formula  system  functional  remark  density [g/cm³]
Ir50Ta50 with an amorphous structure  from a melt-quench simulation  DFT-PBEsol  a learned potential made the glass  19.0